DFT results

Crystal  Space group  Theory  m_h* (harmonic average over directions) [m_0]  Energy relative to the composition-weighted average of BaWO₄ and SrWO₄ in their I41/a forms [meV per atom]
BaSrW2O8  I-4  HSE  2.729  8.904